First-principles data

Ge4SSe6Te in P3m1, fixed Pt4SSe6Te cell / HSE06+D3(BJ) (remark: doubtful: it relaxed to a cell whose proportions differ from the given one's by over 8%) / calculated band gap 0.00 eV